First-principles data

Task: estimate the RPA@r2SCAN result for TiVMoRuN2 [C2].
Answer: mixing energy relative to Ti2MoRuN2 and V2MoRuN2 in the Imm2 structure -10.97 meV atom⁻¹